DFT results

## Ti2ZnN (R-3m, no. 166)
SCAN results
density of states within about 0.4 eV of the Fermi energy: 0.548 states/eV per atom

## CsRb3Pt2Sb4 (Amm2, no. 38)
DFT-HSE06 results
average volume per atom: 37.5 Å3/atom

## HfIn3 (I4/mmm, no. 139)
DFT-r2SCAN results
density of states within about 0.4 eV of the Fermi energy: 0.298 states/eV per atom

## MgY3Al2 (P4/mmm)
HISS results
average volume per atom: 24.6 Å3/atom